First-principles data

compound; symmetry; case; method; lowest ω_opt(Γ) (< 0 if imaginary) [cm⁻¹]
LiZrIrPb; F-43m, no. 216; -; vdW-DF-cx; 136.8
TeSe2; C2/m, no. 12; +1% [001] uniaxial strain; rVV10; -73.13